Computed values

crystal  functional  remark  ΔEel for the reaction [eV]  Gibbs free energy of reaction at 200 °C and 1 bar partial pressure of each gas [eV]  Gibbs free energy of reaction at 300 °C and 1 bar partial pressure of each gas [eV]  Gibbs free energy of reaction at 400 °C and 1 bar partial pressure of each gas [eV]
reaction MoCp(CO)2(NO)(g) + 5 H2O2(g) → Mo(s) + 6 CO2(g) + CO(g) + 15/2 H2(g) + 1/2 N2(g)  optB88-vdW//rev-vdW-DF2  this method missed its lab check, putting depositions too far uphill  -13.76  -20.35  -21.42  -22.49
the reaction RuCp2(g) → Ru(s) + 5 C2H2(g)  rev-vdW-DF2  this method missed its lab check, putting depositions too far uphill  10.55  6.73  6.02  5.30